When O-covered Pd(111) at a coverage of 15.3 O atoms/nm², starting from the clean surface (periodic surface cell, 0.79 nm² in area) is calculated with r²SCAN+rVV10 (remark: a rebuilt layer, which a real surface needn't reach; from a provisional projection; its electronic state is in doubt; r2SCAN+rVV10's magnetism here may be an artefact), the mean O-Pd ICOHP (added O bonded to 4 Pd, with at least one of those over 0.6 Å above it) is -2.70 eV and the mean O-Pd bond order ICOBI (added O bonded to 4 Pd, with at least one of those over 0.6 Å above it) is 0.33.